crystal, case, functional, remark, shortest bond length Ti-I [Å], longest bond length Ti-I [Å], shortest bond length Ti-Mo (to the surface) [Å], longest bond length Ti-Mo (to the surface) [Å], height above the adsorbate-free surface's top heavy atom [Å]
bare Mo(110), "Ti atom (bonded to 4 I, and to 4 Mo of the surface) of intact adsorbed TiI4, coverage 0.89 per nm²", r2SCAN+rVV10, "partly dissociated, with a bond stretched by over 18%; at best metastable, as a reacted form is lower", 2.86, 3.01, 2.52, 3.27, 2.1